Calculated properties

At the RPBE//rev-vdW-DF2 level, the reaction CH2* + O* → CH* + OH* on Ru(10-15) (remark: not checked against measurements) shows a reaction energy at infinite separation of the adsorbed species of -0.17 eV.
According to ωB97M-V//r2SCAN+rVV10, the reaction O-[C3H9Si]* + Mo(NMe2)4 → O-Mo(NMe2)3* + [C3H9Si]NMe2 (Mo(NMe2)4 = tetrakis(dimethylamido)molybdenum) at a full inhibitor layer of (dimethylamino)trimethylsilane (bound by SiMe3(NMe2) + H* → SiC3H9* + C2H7N; 2.8 per nm²) on amorphous SiO2 surface with an OH density of 4.1 nm⁻² (1.45 nm² periodic slab model) (remark: not checked against measurements; its electronic state is in doubt; one patch of a glass that a learned potential made; the slab has a lower form) has a reaction energy to the adsorbed products, relative to the separated reactants of 0.93 eV.
At the rev-vdW-DF2//r2SCAN+rVV10 level, the reaction HfCl4 → HfCl3* + Cl* (dissociative adsorption) on Mo(110), with half a layer of O in threefold hollows (2×1) (1.12 nm² cell) (remark: not checked against measurements) shows a reaction energy ΔE, separated reactants → product, at the most favorable site found of -2.55 eV.
According to optB88-vdW//rev-vdW-DF2, CHCHO(ads) → C2H2(ads) + O(ads) on the Ir(111) surface (remark: not checked against measurements) has a reaction energy at infinite separation of the adsorbed species of -0.01 eV.
At the RPBE//rev-vdW-DF2 level, the reaction Rh(Cp)* + O* → Rh* + cyclo[CH(O)CHCHCHCH]* on Rh(211) (remark: this method puts whole depositions too far uphill) shows a reaction energy at infinite separation of the adsorbed species of 1.07 eV.
At the HSE06-D3(BJ)//r2SCAN+rVV10 level, the ligand transfer F* + Hacac → acac* + HF, which hands acac to a top Al atom (originally bonded to 3 O and 3 F) on (0001) surface of fluorinated α-Al2O3, 15.3 F atoms/nm² (in-plane supercell area: 1.37 nm2) (remark: not checked against measurements; a surface atom is also pulled from its site; the product has a lower form) shows a reaction energy from the separated reactants to the separated products of 2.45 eV and a ΔE_des of the gaseous product of 0.79 eV.
According to r2SCAN+rVV10, the reaction Si2H5* + H* → SiH2* + SiH4(g) (elimination from an adsorbed fragment; the group's SiH3 leaves with the other site's H, and its Si atom bonds to that site) at the two atoms of one dimer (Si-Si2H5 and Si-H) on otherwise H-covered Si(001)-2×1 (2.36 nm² cell) (remark: not checked against measurements) has a ΔE_rxn (separated products) of 1.35 eV, an E_rxn, adsorbed final state, no desorption of 1.12 eV and an energy of desorption of the gaseous product of 0.23 eV.
At the rev-vdW-DF2//r2SCAN+rVV10 level, the reaction aniline → C6H6N* + H* (by C-H scission) on bare C54-phase TiSi2(001) (1.57 nm² periodic slab model) (remark: not checked against measurements; the slab has a lower form) shows a reaction energy to the adsorbed products, relative to the separated reactants of -1.30 eV.